fluorinated ZnO(10-10) (wurtzite) with F at 11.9 per nm², C atom (bonded to 2 H, O and C) of intact adsorbed EtOH, coverage 0.75 per nm² by PBEsol ΔSCF on r2SCAN+rVV10 geometries (remark: its lab check passed, but had no case like this; the surface is metastable, as it has a lower form) → core-level C 1s binding energy (from the vacuum level of the adsorbate-free surface, calibrated to one measured line) 292.31 eV
ZrO2(-111) (monoclinic, hydroxylated, bridging OH at 4.5 nm⁻²), C atom (bonded to 2 H, O and C; one of 3 alike) of intact adsorbed (3-aminopropyl)triethoxysilane, coverage 0.75 per nm² by PBEsol ΔSCF on r2SCAN+rVV10 geometries (remark: its lab check passed, but had no case like this; a bond of the surface opens) → core-level C 1s binding energy (from the vacuum level of the adsorbate-free surface, calibrated to one measured line) 291.60 eV
clean (010) surface of β-Ga2O3, C atom (in C4H10AlO; bonded to H, O and 2 C) of reacted AlMe2(OiPr) (split into C4H10AlO (on Ga and O) and CH3 (on Ga)), coverage 0.73 per nm² by HSE06 ΔSCF on r2SCAN+rVV10 geometries (remark: its lab check passed, but had no case like this; the surface is metastable, as it has a lower form; other products may be lower) → core-level C 1s binding energy (from the vacuum level of the adsorbate-free surface, calibrated to one measured line) 291.96 eV
amorphous HfO2 with 6.7 OH per nm², C atom (in C6H19AlN3; bonded to 3 H and N; one of 6 alike) of reacted Al(NMe2)3 (turned into C6H19AlN3 (with H from the slab, on Hf and O)), coverage 0.84 per nm² by PBEsol ΔSCF on r2SCAN+rVV10 geometries (remark: its lab check passed, but had no case like this; one small patch, and a learned potential made the glass; other products may be lower) → core-level C 1s binding energy (from the vacuum level of the adsorbate-free surface, calibrated to one measured line) 290.82 eV
clean Ir(111) surface, C atom (in C2H5; bonded to 3 H and C; one of 2 alike) of reacted GaEt3 (split into C2H5Ga (on Ir) and 2 × C2H5 (on Ir)), coverage 0.98 per nm² by r2SCAN ΔSCF on r2SCAN+rVV10 geometries (remark: its lab check passed, but had no case like this; other products may be lower) → core-level C 1s binding energy (from the Fermi level, calibrated to one measured line) 283.66 eV
H/Si(100)-(2×1) (1 ML, one H per dimer atom), C atom (in a molecule with no bond to the surface; bonded to 3 H and N; one of 10 alike) of intact adsorbed Ta(NMe2)5, coverage 0.85 per nm² by PBEsol ΔSCF on r2SCAN+rVV10 geometries (remark: its lab check passed, but had no case like this) → core-level C 1s binding energy (from the vacuum level of the adsorbate-free surface, calibrated to one measured line) 289.69 eV
hydroxylated α-Al2O3(0001), with 15.3 bridging OH per nm², C atom (bonded to H and 2 C; one of 3 alike) of intact adsorbed In(acac)3, coverage 0.73 per nm² by PBEsol ΔSCF on r2SCAN+rVV10 geometries (remark: its lab check passed, but had no case like this) → core-level C 1s binding energy (from the vacuum level of the adsorbate-free surface, calibrated to one measured line) 288.72 eV
(0001) face of hexagonal-phase La2O3 after hydroxylation, with OH at an areal density of 10.0 nm⁻², C atom (bonded to 2 O and C, and to O of the surface) of intact adsorbed acetic acid, coverage 0.83 per nm² by r2SCAN ΔSCF on r2SCAN+rVV10 geometries (remark: its lab check passed, but had no case like this; one of several forms of this termination; the surface is metastable, as it has a lower form; at best metastable, as a reacted form is lower; a bond of the surface opens; a little less sure, as it converged slowly) → core-level C 1s binding energy (from the vacuum level of the adsorbate-free surface, calibrated to one measured line) 292.58 eV
clean Si0.5Ge0.5(100)-p(2×2) with buckled dimers, C atom (in C8H13Pt; bonded to 3 H and Pt; C-Pt 2.01 Å) of reacted Pt(MeCp)Me3 (split into C8H13Pt (on Ge and Si) and CH3 (on Si)), coverage 0.82 per nm² by PBEsol ΔSCF on r2SCAN+rVV10 geometries (remark: its lab check passed, but had no case like this; one random arrangement of the alloy; other products may be lower; less sure, as electrons probably drifted into a level that the hole pulls down) → core-level C 1s binding energy (from the vacuum level of the adsorbate-free surface, calibrated to one measured line) 289.34 eV
bare C54-TiSi2(001), C atom (bonded to H, 2 C and Ru, and to Ti of the surface) of intact adsorbed RuCp2, coverage 0.64 per nm² by RPBE ΔSCF on r2SCAN+rVV10 geometries (remark: its lab check passed, but had no case like this; the thin slab distorts; the surface is metastable, as it has a lower form; partly dissociated, with a bond stretched by over 18%; a bond of the surface opens) → core-level C 1s binding energy (from the Fermi level, calibrated to one measured line) 284.41 eV
clean Ge(100)-p(2×2) surface with asymmetric dimers, C atom (in C8H13Pt; bonded to 3 H and C) of reacted Pt(MeCp)Me3 (split into C8H13Pt (on Ge) and CH3 (on Ge)), coverage 0.78 per nm² by r2SCAN ΔSCF on r2SCAN+rVV10 geometries (remark: its lab check passed, but had no case like this; other products may be lower) → core-level C 1s binding energy (from the vacuum level of the adsorbate-free surface, calibrated to one measured line) 290.36 eV
bare 4H-polytype SiC(11-20), C atom (bonded to H and 2 C; one of 2 alike) of intact adsorbed aniline, coverage 0.93 per nm² by PBEsol ΔSCF on r2SCAN+rVV10 geometries → core-level C 1s binding energy (from the vacuum level of the adsorbate-free surface, calibrated to one measured line) 289.80 eV, core-level C 1s binding-energy shift (relative to the substrate's own line) 1.70 eV